Computed values

Compound, Case, Functional, Remark, Result
gaseous PbBr3⁺, "singlet, rearranged, cation of: lead tribromide", ωB97X-D3(BJ), -, "harm. freq. (mode 1/6, ascending) 41 cm^-1; harm. freq. (mode 2/6, ascending) 49 cm^-1; harm. freq. (mode 3/6, ascending) 82 cm^-1; harm. freq. (mode 4/6, ascending) 104 cm^-1; harm. freq. (mode 5/6, ascending) 261 cm^-1; harm. freq. (mode 6/6, ascending) 346 cm^-1"
gaseous SiHBr2I, name: dibromoiodosilane, binary-encounter-Bethe (BEB) theory on Hartree-Fock orbitals with an ωB97M-V threshold, not checked against measurements, total electron-impact ionization cross section at 70 eV 15.6 Å²; total electron-impact ionization cross section at 100 eV 14.5 Å²; total electron-impact ionization cross section at 200 eV 10.7 Å²; total electron-impact ionization cross section at 500 eV 5.92 Å²; total electron-impact ionization cross section at 1000 eV 3.50 Å²
"methylated amorphous SiO2 (a model of SiOCH), with 2.8 Si-CH3 and 1.4 OH per nm²", "reaction O-H* + Ru(tmm)(CO)3 → O-Ru(CO)3(tmm·H)* (Ru(tmm)(CO)3 = tricarbonyl(trimethylenemethane)ruthenium) at a full inhibitor layer of (dimethylamino)dimethyl(3,3,3-trifluoropropyl)silane (bound by SiMe2(C2H4CF3)(NMe2) + H* → SiC5H10F3* + C2H7N; 0.7 per nm²), 1.45 nm² cell", ωB97M-V//r²SCAN+rVV10, not checked against measurements; includes a rearrangement of the surface; one patch of a glass that a learned potential made; the slab may have a lower form, E(adsorbed products) − E(separated reactants) 0.38 eV
gas-phase dissociative electron attachment e⁻ + In(dmae) → In⁻ + dmae, dmae: 2-dimethylaminoethoxo, PBE0-D3(BJ)//ωB97X-D3(BJ), not checked against measurements; an atom's spin-orbit lowering may be too small, thermochemical onset at 0 K 3.21 eV
free-standing (101) slab of polar orthorhombic (Pca21) HfO2 with 8 cation layers, "polar axis [001], NH occupying surface O sites at a coverage of 3 per 36 Å² on each face", one-shot HSE06 on r²SCAN+rVV10 orbitals and geometries, not checked against measurements; it may have no barrier to the lower form; sensitive to the arrangement of H; only metastable; the k-mesh can miss a band edge, ionization energy I at the face with positive polarization charge 4.31 eV; ionization energy of the negative polar surface 6.16 eV; electron affinity E_vac − E_C on the side with positive bound polarization charge 0.86 eV; E_ea (negatively polarised face) 2.71 eV; calculated band-gap energy (counting any surface states) 3.5 eV
SiH3 adsorbate on the Ni/Si-terminated NiSi(111) slab with a pre-existing Si adlayer of 2.6 atoms nm⁻², periodic surface cell of 1.16 square nanometres, rev-vdW-DF2, -, shortest adsorbate-surface Si-Si bond length 2.36 angstrom; Si-H bond length of the adsorbed species 1.49 angstrom
amorphous In-Ga-O with In:Ga = 3:1, "Ga atom (bonded to 4 O; 3.34 Å from the defect) at interstitial H (charge -1; as H on metal; nearest metals In at 1.8 Å, In at 2.0 Å, Ga at 3.3 Å, Ga at 3.4 Å and Ga at 3.5 Å)", LAK on r²SCAN geometries, such values missed their lab check; a learned potential made the glass; usually not the lowest form at this charge; includes a lasting rearrangement of the glass, NQCC C_Q for Ga-71 13.8 MHz
V_O–H complex near the a-Al2O3/a-InGaZnO4 interface, "z = 0.7 Å into amorphous InGaZnO4, with z = 0 at interface 2", r²SCAN, one site in one model; one charge is only metastable; the glass itself may hold the carrier; the passivant doesn't stay bonded at the defect; an unsure charge correction; the same calculation in HSE06 missed its lab check, "trap energy E_T − E_V for the +3/+1 transition, with respect to the a-InGaZnO4 valence band 1.82 eV"